Computed values

When Heusler TiCo2Mn (Fm-3m) is calculated with PBE, the bulk modulus is 172 GPa.